* rhombohedral InGaP2 (R-3m), (11-20) surface, 4.0 Å thick: hybrid DFT (HSE06) surface energy 0.6 J/m2